First-principles data

PBEsol (partly with r2SCAN force constants) + T-matrix and Boltzmann transport predicts that a substitutional Hf impurity at the Si site (Hf_Si) in 3C-SiC (neutral point defects, number density 1·10²⁰ cm⁻³) (remark: the same calculation in r2SCAN missed its lab check; from a small supercell, whose images affect the defect strongly) has a reduction of the lattice thermal conductivity at 300 K of 67 % and an added thermal resistivity at 300 K of 4.3 m K/kW.